First-principles data

Within HSE06, S4TeZn5 (I-4m2) is found to have a calculated direct band gap of 2.209 eV and a mh* (harmonic average over directions) of 0.461 m_e. Within r2SCAN, SrLu2Se4 (Fd-3m) is found to have a total (electronic + ionic) dielectric constant of 11.9.